Formula & Space group & System & Functional & Remark & Result & experimental value \\
\hline
free-standing ZrO$_2$ slab (parent phase: monoclinic P21/c, orientation: (-111), cation layers: 5) & - & each face losing 1 O per 44 Å² and gaining 2 F for every O lost & one-shot HSE06 on r²SCAN+rVV10 orbitals and geometries & not checked against measurements; the k-mesh can miss a band edge & ionisation energy (mean of both faces) 8.14 eV; electron affinity (mean of both faces) 2.69 eV; theoretical band gap (counting any surface states) 5.45 eV & - \\
tetragonal (P42/nmc) ZrO2 with Sc on 6.25% of the cation sites and compensating vacancies on 1.56% of the O sites & - & clamped to the polar phase's (111) plane at -2% biaxial strain, in its own lowest orientation, one quasi-random Zr30Sc2O63 cell & DFT (LDA) & not checked against measurements & mean optical permittivity 5.55 & - \\
F on O's site in amorphous In-Ga-Zn oxide (In:Ga:Zn = 1:2:1) & - & at an O site originally bonded to Ga at 1.83 Å, Zn at 1.91 Å, Ga at 1.97 Å, Fermi level at the conduction band minimum, against ½F2 and ½O2 & DD-PBE0 & a learned potential made the glass; not checked against measurements; one site in one model; may include the glass's own relaxation & formation energy (charge +1) -0.05 eV & - \\
otherwise bare Si(001)-(2×1) & - & reaction Br* + H* → HBr(g) (recombinative desorption) at the two atoms of one dimer (Ge-Br and Ge-H), 2.36 nm² surface cell & RPBE//r²SCAN+rVV10 & r2SCAN+rVV10 missed its lab check on barriers; no saddle was found & activation barrier 1.47 eV & - \\
Σ83 (992)[1-10] symmetric tilt grain boundary in bcc W & - & - & DFT-r2SCAN & not checked against measurements & work of separation to the crystal's plain, relaxed faces 5.03 J/m²; work of cleaving the perfect crystal on the boundary's planes 7.48 J/m² & - \\
Ir & Fm-3m & pure shear stress on the (001) plane in the [100] direction & DFT-r2SCAN & past the first instability in r2SCAN & lowest phonon frequency (over a small supercell's wavevectors without the translations, negative if imaginary, at 12.2% shear strain) -0.93 THz & - \\
an extra O atom in amorphous TaC & - & in one cell, at the highest saddle of the easiest endless path, with nearby atoms Ta 1.89, Ta 2.03, C 2.30 Å away, without zero-point energy & RPBE on rescaled r²SCAN geometries & not checked against measurements; for H in metallic glasses such barriers are mostly above the measured ones; a learned potential made the glass & activation energy of permeation (per atom, from triplet O2 gas) -0.14 eV & - \\
vapor-phase Mo(PF$_3$)$_3$ splitting into neutral Mo(PF$_3$)$_2$ and PF$_3$ fragments & - & - & B2GP-PLYP-D3(BJ)//ωB97X-D3(BJ) & not checked against measurements; a ground state's spin is unsure & bond dissociation energy at 0 K 2.94 eV & - \\
alpha-Si3N4 & P31c & Ti on Si's site, on the 6c site with 4 N neighbours at a mean 1.74 Å & DFT-r2SCAN & this charge state isn't settled & distance from the Ti atom to its nearest neighbour, N (charge +1) 1.88 Å; displacement of the Ti atom from the lattice site (charge +1) 0.11 Å & - \\
amorphous Al$_2$O$_3$ with 7.2 OH/nm² & - & bis(cyclopentadienyl)dihydridomolybdenum adsorbed on a full inhibitor layer of (dimethylamino)trimethylsilane (bound by SiMe3(NMe2) + H* → SiC3H9* + C2H7N; 2.7 per nm²), less one molecule per cell,, 1.11 nm² supercell & transition-state theory on HSE06-D3(BJ)//r²SCAN+rVV10 & not checked against measurements; one patch of a glass that a learned potential made; the slab has a lower form; with estimated vibrations & Arrhenius activation energy of molecular desorption (250 °C) 0.91 eV; log10 of the rate constant of molecular desorption in s⁻¹ (150 °C) 6.2; log10 of the rate constant of molecular desorption in s⁻¹ (250 °C) 8.3; log10 of the rate constant of molecular desorption in s⁻¹ (350 °C) 9.7 & - \\
diamond cubic Si & Fd-3m & Be on Si's site, in its lowest form at each charge & DFT-HSE06 & the spin is unsure & transition level above valence band (0/-1) 0.09 eV; pressure coefficient of the transition level's height above the valence band (0/-1) -4 meV/GPa; pressure coefficient of the transition level's depth below the conduction band (0/-1) -13 meV/GPa & Si (Fd-3m): defect level above the valence band 0.42 eV (for Be, acceptor) \\
reaction of HF$_2$⁻ with the SiGe oxide model cluster Ge(OH)$_2$F-OSiH$_3$ in water that breaks the Ge–O bond & - & associative attack at 1 molar etchant, with 3 more water molecules included explicitly & ωB97M-V/SMD//B3LYP-D4 & this method missed its lab check; the change with temperature is unreliable & Gibbs energy barrier at 80 °C (largest rise from the reactants or any minimum reached first) 31.4 kJ/mol; log10 of the Eyring rate per bond in s⁻¹ (80 °C, 1 mol/L of etchant) 8.2 & - \\
amorphous Ta2O5 with 4.7 OH per nm² & - & reaction O-H* + MoO2Cl2 → O-MoOCl2(OH)* at a full inhibitor layer of acetic acid (bound by AcOH + OH* → C2H3O2* + H2O; 3.9 per nm²), less one molecule per cell,, 1.27 nm² cell & HSE06-D3(BJ)//r²SCAN+rVV10 & not checked against measurements; from a constrained structure, not a true saddle; one patch of a glass that a learned potential made; the slab has a lower form & transition-state energy (relative to the separated reactants) -0.34 eV; activation barrier (from the adsorbed state) 1.58 eV; shift of the transition-state energy by the inhibitor (inhibited less uninhibited surface, each at its best site) 1.41 eV & - \\
gas-phase DEA channel RuI$_2$(CO)$_4$ + e⁻ → RuI$_2$(CO)$_3$⁻ + CO & - & - & PBE0-D3(BJ)//ωB97X-D3(BJ) & not checked against measurements & thermochemical threshold energy at 0 K -1.59 eV & - \\
the gas-phase dissociative ionization e⁻ + Mo(NtBu)Cl2 → Mo(NtBu)Cl + Cl⁺ + 2 e⁻ & - & - & ωB97M-V//ωB97X-D3(BJ) & not checked against measurements & thermochemical threshold energy at 0 K 17.22 eV & - \\
gas-phase electron-impact dissociative ionization SbBr$_2$ + e⁻ → Br⁺ + SbBr + 2e⁻ & - & - & PBE0-D3(BJ)//ωB97X-D3(BJ) & not checked against measurements & thermochemical threshold energy at 0 K 14.47 eV & - \\